DFT results

DFT (LDA) predicts that tetragonal AuGa5Te8 (P-42m) (remark: doubtful: the gap is so narrow that the bands may be crossed or inverted) has a calculated minimum direct band gap of 0.134 eV. DFT-HSE06 predicts that orthorhombic HgCdSSe (Pmm2) has a calculated minimum direct band gap of 0.851 eV. rev-vdW-DF2 gives CdI2-type HfS2 a calculated minimum direct band gap of 1.793 eV. TASK gives tetragonal ordered MgS0.2Te0.8 (I-4m2) a calculated minimum direct band gap of 4.141 eV. DFT-HSE06 gives monoclinic AlGaAsSb (Cc) a calculated minimum direct band gap of 1.679 eV. DFT-HSE06 gives rhombohedral CdZn3Se3Te (R3m) a calculated minimum direct band gap of 1.428 eV and a hole effective mass (harmonic mean over directions) of 0.292 m₀. HSEsol predicts that cubic ordered Ge0.875Si0.125 (P-43m) has a calculated minimum direct band gap of 1.076 eV. DD-RSH-CAM gives tetragonal CuGaSnSe4 (I-4) (at the lattice parameters of CuAlSnSe4) a calculated minimum direct band gap of 1.655 eV.